Calculated properties

clean W(110) vs. amorphous SiO₂ with 4.1 OH/nm², initial uptake of tricarbonyl(trimethylenemethane)ruthenium after the inhibitor butanal (100 Pa; a layer with a one-molecule gap in each cell wherever it stays), gas-phase precursor at a pressure of 10 Pa | transition-state theory on rev-vdW-DF2//r²SCAN+rVV10 (no better than guessing on published processes) (remark: this method missed its lab check on sticking probabilities; first steps on ideal surfaces, not a film's selectivity; one patch of a glass that a learned potential made; the limits are for a further step that takes 1 s or no time; the reference surface relaxed to a lower form; the slab has a lower form; this approach missed its lab check on selectivity; uptake on W(110) is rough) | minimum log10 ratio of the uptake rate on W(110) to that on SiO₂ at 150 °C: -3.4 | minimum log10 ratio of the uptake rate on W(110) to that on SiO₂ at 250 °C: -3.3 | minimum log10 ratio of the uptake rate on W(110) to that on SiO₂ at 350 °C: -3.0 | upper limit of log10 of the uptake rate on W(110) over that on SiO₂ at 150 °C: 1.6 | upper limit of log10 of the uptake rate on W(110) over that on SiO₂ at 250 °C: -0.9 | upper limit of log10 of the uptake rate on W(110) over that on SiO₂ at 350 °C: 1.0